Calculated properties

crystal & symmetry & method & remark & formation energy referenced to the Cm phases of Si$_{3}$Ge$_{2}$Sn and Si$_{3}$C$_{2}$Sn [meV/atom] \\
\hline
CGeSi$_{3}$Sn & Cm, #8 & RPBE & doubtful: it includes the strain energy of another functional's geometry & 57.63 \\
C$_{3}$GeSi$_{6}$Sn$_{2}$ & Cm, #8 & RPBE & doubtful: it includes the strain energy of another functional's geometry & -74.48 \\